[r2SCAN+rVV10] OH-terminated m-ZrO2(-111) (4.5 bridging OH nm⁻²), Zr atom (in C7H12NOZr; bonded to O, N and 5 C, and to 2 O of the surface) of the adsorbed product of the step O-Zr(C5H5)(NMe2)2* + H2O → O-Zr(C5H5)(NMe2)(OH)* + HNMe2 (earlier: ZrCp(NMe2)3 binds at O-H and loses NMe2 as HNMe2), coverage 0.75 per nm² (remark: the product may have lower forms): d_Zr-O = 2.13 Å, d_Zr-N = 2.21 Å, smallest bonded Zr–C distance = 2.57 Å, maximum bond distance r_max(Zr–C) = 2.60 Å, shortest Zr–O bond length to the surface = 1.93 Å, Zr-O bond length to surface (max) = 2.19 Å